First-principles data

Mo₂SSe₂Te (Cm), ultrathin sheet, 1-layer
functional: HSE06+D3
remark: doubtful
ionization potential: 5.75 eV

MnC₂O₆ (R3̄), ultrathin sheet, 1-layer
functional: DFT (LDA)
ionization potential: 8.09 eV